{"compound": "NbTa6", "space_group": "R-3", "system": "(11-20) slab, 12.3 Å thick", "method": "DFT (PBEsol)", "E_surf [J/m2]": 2.91}
{"compound": "Al5GaLa2", "space_group": "Amm2", "method": "DFT (PBEsol)", "remark": "without LO-TO splitting", "highest Γ-point phonon frequency [cm^-1]": 318}
{"compound": "CCo3CuLa", "space_group": "P6/mmm", "system": "P substituting for C, 1/6 substitution", "method": "BEEF-vdW", "remark": "doubtful: it includes the strain energy of another functional's geometry", "energy of substitution [eV]": -1.13}
{"compound": "Pd2AgCuIn", "space_group": "R3m", "system": "(11-20) surface, 8.7 Å film", "method": "HSEsol", "remark": "doubtful: the cells may differ in a second way, such as a distortion that only some of them made, so their differences needn't come from the stated change", "work function Φ [eV]": 4.27}
{"compound": "SeSi", "space_group": "Cmc2_1", "system": "ultrathin sheet, number of layers: 2", "method": "r2SCAN+D4", "conduction-band effective mass [mₑ]": 0.32}
{"compound": "AgCaSr", "space_group": "I4mm", "system": "(110) slab, 10.7 Å thick", "method": "SCAN", "remark": "doubtful: it includes the strain energy of another functional's geometry", "E_surf [J/m2]": 0.50}
{"compound": "AgAl4Ge2Y", "space_group": "R-3m", "system": "Pb substituting for Ag, 1/4 substitution", "method": "DFT-LDA", "remark": "doubtful: it includes the strain energy of another functional's geometry", "energy of substitution [eV]": 2.35}
{"compound": "Mn2Hg5", "space_group": "P4/mbm", "system": "(100) surface, 14.6 Å film", "method": "r2SCAN+rVV10", "remark": "doubtful: it includes the strain energy of another functional's geometry", "E_surf [J/m2]": 0.76}